Compound & Space group & Case & Functional & Remark & Result \\
\hline
Cu1 Mg3 O4 & R$\bar{3}$m & - & MS-PBEl & doubtful: it includes the strain energy of another functional's geometry & formation energy per atom -2.06 eV atom⁻¹ \\
ZnPd3 & P63/mmc & on the lattice of MnPd3 & PET-OMat-S (machine-learned potential) & - & bulk elastic modulus 147 GPa \\